Simulation summary

Al$_{3}$Co$_{2}$Fe$_{2}$Si (No. 123), P4/mmm-type order, 17% pairs of dissimilar atoms
functional: N12
remark: doubtful: it includes the strain energy of another functional's geometry
relative energy vs. the P4/mmm ordering with 8% heteroatomic pairs: 32.92 meV atom⁻¹